DFT results

Formula  System  Theory  Mean hafnium-fluorine bond length to the surface before the kick [Å]  Mean fluorine-hafnium bond length to the surface before the kick [Å]  Average length of the Hf-F bonds within the group before the kick [Å]  pre-recoil total Bader charge of the fragment [e]  net Bader charge of the kicked hafnium atom prior to recoil [e]  Average QTAIM charge of the F atoms directly bonded to it before the impulse [e]
fluorinated monoclinic HfO2(-111), with 18.3 F per nm², then modified (O replaced by 2 F: 2.3 per nm²)  recoil ejection of HfF4 from the surface, kick along the outward normal to the group HfF4 as a whole with ligands that it shared with its neighbours, which has 3 Hf-F and 2 F-Hf bonds to the surface and whose Hf lies 1.52 Å below the highest atom, 1.31 nm² cell at 0 K  r²SCAN  2.21  2.06  2.01  0.06  2.77  -0.75